Calculated properties

DFT (r2SCAN) run on nickel monoaluminide (Pm-3m, cubic), O at an interstitial site (O_i), another low-energy site, O coordinated by 3 Al and 2 Ni, 1.47 Å from the closest ideal Ni lattice site finished: vibrational energy ħω of O in the fixed host (lowest of three modes) = 27 meV, vibrational energy ħω of O in the fixed host (middle of three modes) = 55 meV, vibrational energy ħω of O in the fixed host (highest of three modes) = 73 meV
DFT (r2SCAN) run on platinum dialuminide (Fm-3m, cubic), V_Al–O complex, O with 3 Al neighbors, one Pt vacates its site to form the antisite Pt_Al finished: vibrational energy ħω of O in the fixed host (lowest of three modes) = 32 meV, vibrational energy ħω of O in the fixed host (middle of three modes) = 56 meV, vibrational energy ħω of O in the fixed host (highest of three modes) = 59 meV